r2SCAN+D3(BJ) predicts that a 2D form of ReWS4 [P-1, no. 2] (1 layer) has a mean nearest-neighbour (NN) spacing of 2.383 angstrom, a height difference Δz between the highest and lowest atoms of 3.540 angstrom, a lattice parameter a of 6.433 angstrom and a lattice constant b of 6.435 angstrom.

hybrid DFT (HSE06) gives the (11-20) face of LiGeBiTe3 [P3m1, no. 156] (4.3 Å film) a mean nearest-neighbour (NN) spacing of 2.780 angstrom, a distance between the top and bottom atomic planes of the slab of 2.347 angstrom and a min. internuclear distance of 2.704 angstrom.

DFT (PBEsol) predicts that the (100) face of AlIn2Sb3 [Pmmn, no. 59] (10.0 Å film) has a mean nearest-neighbour (NN) spacing of 2.895 angstrom, a distance between the top and bottom atomic planes of the slab of 8.522 angstrom and a min. internuclear distance of 2.746 angstrom.

hybrid DFT (HSE06) gives the (0001) face of CrInO3 [R-3, no. 148] (9.4 Å film) a mean nearest-neighbour (NN) spacing of 1.987 angstrom, a distance between the top and bottom atomic planes of the slab of 7.357 angstrom and a min. internuclear distance of 1.937 angstrom.